First-principles data

Ni in No. 225, step edge parallel to [010] between (100) terraces, non-reconstructed (401) vicinal slab, 1 ML step height, 6.9 Å terrace width
functional: r2SCAN+rVV10 on rescaled PBEsol geometries
remark: such dipoles came out smaller than the few measured ones
step-edge dipole p_step per unit cell along the step (positive if the work function drops): 0.232 D